Calculations on EtCOOH adsorbed on bare β-Mo2N(001) (not dissociated, surface concentration 0.69E14 cm-2) with r2SCAN+rVV10 (remark: the surface is metastable, as it has a lower form) yield a net QTAIM charge of the adsorbate of -1.01 e and a work function change upon adsorption of -0.07 eV.
With PBE0-D3(BJ)//ωB97X-D3(BJ), we obtain for cleavage of the SnBr₃–Br bond in gas-phase SnBr₄ (remark: not checked against measurements) a ΔE_diss(0 K) of 2.91 eV.
Calculations on t-Hf₀.₅Zr₀.₅O₂:La (P42/nmc) with 12.5% La on the cation sublattice and 3.12% charge-compensating V_O on the O sublattice (+2% biaxial strain relative to the polar phase's (111) plane, lowest-energy orientation for this phase, one Hf₁₄Zr₁₄La₄O₆₂ SQS cell) with r²SCAN (remark: not checked against measurements; the tetragonal cell is distorted, and is tetragonal only on average) yield a shortest edge length of the pseudo-cubic unit cell of 5.217 Å, an intermediate pseudocubic lattice parameter of 5.218 Å and a longest pseudocubic axis of 5.228 Å.
With r2SCAN+rVV10, we obtain for the reaction MoF6 → MoF5* + F* (dissociative adsorption) on clean Mo(110) (1.12 nm² slab cell) (remark: a structure isn't fully relaxed; other bonds change too; the path was followed in a higher electronic state; the saddle covers only a later part of the step) a zero-point contribution to the forward activation energy, from the start of the path of 0.02 eV.
Calculations on parallel-stacked bilayer MoS₂ in AbA BcB registry (out-of-plane pressure of 8 GPa, stacking labeled bottom to top, anions in uppercase) with LDA (remark: not checked against measurements) yield a vertical distance between the nearest atomic planes of adjacent layers of 2.446 Å, an electrostatic potential step Δφ across the slab (vacuum above minus below) of -167.1 mV, an interlayer shear phonon frequency with the layers treated as rigid of 46.3 1/cm, a LB mode frequency (rigid-layer approximation) of 75.9 1/cm, a K-point splitting of the top two valence bands of 200 meV and a ⟨φ⟩_top − ⟨φ⟩_bottom (layer averages of the electrostatic potential at the atoms) of -161.8 mV.
Calculations on Re on Hf's site in free-standing monolayer 1T-HfSe2 with HSE06 (remark: such sites, shapes and spins missed their lab check) yield a net spin polarization N_↑ − N_↓ in the -2 charge state of 1 μB, a shortest Re–Se bond length, charge state -2 of 2.55 Å and a net Bader charge of Re in the -2 charge state of 0.64 e.
Calculations on AlH/IrAl(110) with mixed Al/Ir termination with rev-vdW-DF2 (remark: some starts fell apart, so it may be short-lived) yield a d_min(Al–Ir), adsorbate Al to surface Ir of 2.46 Å, a shortest bond from adsorbate Al to surface Al of 2.90 Å and an Al–H bond distance in the adsorbate of 1.59 Å.
Calculations on an In atom (bonded to 5 O; 2.66 Å from the defect) at an O vacancy holding two H (charge +2; as one H on metal and a hydroxyl; the missing O was bonded to 1 In and 3 Zn; nearest metals Zn at 1.9 Å, Zn at 2.0 Å, Zn at 2.4 Å, In at 2.6 Å and Ga at 3.1 Å) in amorphous multicomponent oxide with In, Ga and Zn cations in a mole ratio of 1:1:4 with r²SCAN (remark: such values missed their lab check, which had only other elements; a learned potential made the glass) yield a ¹¹⁵In quadrupolar coupling constant C_Q of 155 MHz and an asymmetry parameter η of the electric field gradient tensor of 0.56.
With PBE0-D3(BJ)//ωB97X-D3(BJ), we obtain for the reactant complex of the gas-phase ligand exchange ScCl3 + SiH(CH3)3 → ScHCl2 + SiCl(CH3)3 (singlet) (remark: not checked against measurements) a relative enthalpy at 298 K (vs. separated reactants) of -77.0 kJ/mol.
With r2SCAN+rVV10, we obtain for the band of the bend of OH bonded to Si (mixed with the Si-O stretch of OH bonded to Si; motion of the slab's own bonds; the 4th highest in wavenumber of 4 such; one mode per cell) at the reacting site before the step O-H* + SiMe3(NMe2) → O-SiMe2(NMe2)* + CH4 on amorphous SiO₂ surface model (OH coverage = 4.1 nm⁻²) (lateral cell size 1.5 nm²) (remark: one small patch, and a learned potential made the glass; less sure, as it couples to atoms that were held) a fraction of the band's vibrational character from the assigned motion of 61 %.
With ωB97X-D3(BJ), we obtain for gaseous Nb(OEt)5⁻ (doublet, anion of: pentaethoxoniobium) a stockholder (Hirshfeld) charge on Nb of 0.83 e, a least positive Hirshfeld charge on one ethoxo ligand of -0.41 e, a most positive Hirshfeld charge on one ethoxo ligand of -0.32 e, an integrated spin density on the Nb atom (Hirshfeld partitioning) of 0.80, a lowest Hirshfeld spin population on one ethoxo ligand of 0.01 and a highest Hirshfeld spin population on one ethoxo ligand of 0.06.
With r²SCAN, we obtain for the O–H complex (O_N–Hᵢ) in wurtzite aluminium nitride (space group P6₃mc) (charge 0, Cs symmetry, local vibrational mode: the highest of 3) a harmonic frequency shift on replacing the defect's hydrogen with deuterium of -555.8 1/cm and a ratio of harmonic wavenumbers before and after replacing the H atom in the defect with deuterium of 1.399.
With HSE06-D3(BJ)//r2SCAN+rVV10, we obtain for the etch step (*Si)2SiBr2 → the surface without it + SiBr2(g) (SiBr2 leaving; once the site has reacted with 1 HBr) on Si(100)-(2×1), with one Br on each dimer atom (1.18 nm² cell) (remark: r2SCAN+rVV10 missed its lab check on barriers; includes the strain of a crowded layer) an activation energy of 1.96 eV, an Ea,rev (from the adsorbed products) of 0.08 eV and an overall activation energy with desorption included, taken as the largest climb from any state to a later one of 2.72 eV.
Calculations on the reaction HfCp(NMe2)3 → Hf(C5H5)(NMe2)2* + NMe2* (HfCp(NMe2)3 = (cyclopentadienyl)tris(dimethylamido)hafnium) at a full inhibitor layer of pivalic acid (bound by tBuCOOH → C5H9O2* + ½ H2; 3.8 per nm²) on clean Ru(0001) (in-plane cell area 1.57 nm², pressure of the gas 10 Pa) with transition-state theory on optB88-vdW//r2SCAN+rVV10 (remark: not checked against measurements; from a constrained structure, not a true saddle; the final products' energy is unknown; the inhibitors move aside, over an unknown barrier; with estimated vibrations) yield a log10 of the site-normalised net rate (s⁻¹) at 150 °C, parallel reactions not considered of -56.2, a log10 of the site-normalised net rate (s⁻¹) at 250 °C, parallel reactions not considered of -46.8 and a log10 of the site-normalised net rate (s⁻¹) at 350 °C, parallel reactions not considered of -40.4.
Calculations on vacant O site in amorphous In–Zn oxide (In:Zn = 2:1) (N = 168 atoms, sample 1) with DD-PBE0 (remark: a learned potential made the glass; not checked against measurements) yield a long-range Em from the lowest-energy site in the +2 charge state of 0.90 eV.
With harmonic transition-state theory on r2SCAN+rVV10//rev-vdW-DF2, we obtain for the reaction Ti(NH3)I3* → TiI3* + NH3* on N/Ti-terminated TiN(100) (remark: the same calculation in rev-vdW-DF2 missed its lab check on barriers; the saddle has no imaginary mode on a rigid slab) a log10 k_fwd (s⁻¹) at 200 °C of 7.6, a log10 k_fwd (s⁻¹) at 300 °C of 8.5 and a log10 k_fwd (s⁻¹) at 400 °C of 9.1.
Calculations on the reaction O-H* + MoCl5 → O-MoCl4* + HCl at a full inhibitor layer of ethanethiol (bound by EtSH + OH* → C2H5S* + H2O; 4.5 per nm²), less one molecule per cell, on amorphous Al₂O₃ film surface with an areal OH density of 7.2/nm² (in-plane cell area 1.11 nm², pressure of the gas 10 Pa) with transition-state theory on r2SCAN+rVV10 (remark: not checked against measurements; one patch of a glass that a learned potential made; the slab has a lower form; with estimated vibrations) yield an Arrhenius activation energy of the surface reaction starting from the adsorbed state at 400 °C of 0.82 eV, a log10 of the forward prefactor in s⁻¹ at 400 °C, with the adsorbed state as the initial state of 13.2, a log10 of the surface reaction rate constant relative to the adsorbed state, k in s⁻¹, T = 400 °C of 7.1, a log10 of the reverse rate constant in s⁻¹ at 400 °C of 8.7 and a log10 of the probability of reaction per gas-surface collision at 400 °C of -0.6.
Calculations on gaseous TiF3(NMe2) (name: (dimethylamido)trifluorotitanium) with ωB97X-D3(BJ) yield a largest F–Ti–N bond angle of 108 degrees.
With TASK, we obtain for V_O+NH near the interface of amorphous HfO₂ on amorphous InGaZn₄O₇ (a-HfO₂ side of interface 1, d = 0.2 Å) (remark: one site in one model; a metastable level in HSE06; the glass itself may hold the carrier; the passivant doesn't stay bonded at the defect; includes a wider rearrangement of the stack; the same calculation in HSE06 missed its lab check) a (+3/+2) charge transition level above the VBM of amorphous InGaZn₄O₇ of 1.42 eV and a (+2/+1) charge transition level above the VBM of amorphous InGaZn₄O₇ of 1.81 eV.
With r²SCAN, we obtain for an O atom (bonded to 2 In and 1 Ga; 2.57 Å from the defect) at an O vacancy holding one H (charge -1; as H on metal; the missing O was bonded to 2 In and 1 Ga; nearest metals Ga at 1.7 Å, In at 2.6 Å, Ga at 3.2 Å, Zn at 3.3 Å and In at 3.5 Å) in amorphous InGaZnO4 of low density (4.75 g/cm³) (remark: not checked against measurements; a learned potential made the glass; it may ionize in a larger cell; metals trap two of the electrons, and in HSE06 such forms are almost never as stable as charge +1; without the cell's charged background, about 0.2 eV higher per unit of positive charge; with the core hole its sign may differ) an O 1s XPS binding energy shift (initial-state approximation) referenced to the mean of all O sites in the defect-free film of -0.61 eV and an initial-state oxygen 1s core-electron binding energy minus that of the same atom without the defect of -0.50 eV.
Calculations on tetragonal (P42/nmc) HfO2 (clamped to the polar phase's (101) plane at -2% biaxial strain, in its own lowest orientation) with r²SCAN (remark: not checked against measurements) yield a theoretical VBM–CBM gap of 5.24 eV.
With r2SCAN+rVV10, we obtain for the reaction Hf* + 4 F* + 3 SiBr4(g) → Hf vacancy + HfFBr3(g) + 3 SiFBr3(g) at a top Hf atom (originally bonded to already come out onto the surface, 6.3 Å from its site, and has 6 F) on fluorinated monoclinic HfO₂(1̄11) surface at a F coverage of 18.3 nm⁻² (rebuilt surface, 1.31 nm² simulation cell) (remark: this method missed its lab check on which materials etch; the surface has many rebuilt forms, and lower ones may exist; the surface is metastable, as it has a lower form) an overall reaction energy, normalised to the number of atoms removed of 1.76 eV.
Calculations on the fluorine-on-oxygen substitutional defect in In₂O₃ (amorphous) (O site originally coordinated by four In atoms at 2.13, 2.14, 2.31 and 2.34 Å) with DD-PBE0 (remark: a learned potential made the glass; not checked against measurements; one site in one model; the ion has left its site, so it's more like an interstitial near a neutral vacancy) yield a (-1/+1) thermodynamic transition level below the conduction band edge of -0.27 eV.
With LAK on r2SCAN geometries, we obtain for a Zn atom (bonded to 4 O; 2.70 Å from the defect) at interstitial H (charge -1; as a hydroxyl; nearest metals Ga at 2.4 Å, Zn at 2.5 Å, Zn at 2.5 Å, In at 2.5 Å and Zn at 2.6 Å) in amorphous multicomponent oxide with In, Ga and Zn cations in a mole ratio of 2:1:3 (remark: such values missed their lab check; a learned potential made the glass; it may ionize in a larger cell; metals trap two of the electrons, and in HSE06 such forms are almost never as stable as charge +1; includes a lasting rearrangement of the glass) a ⁶⁷Zn C_Q of 19.7 MHz.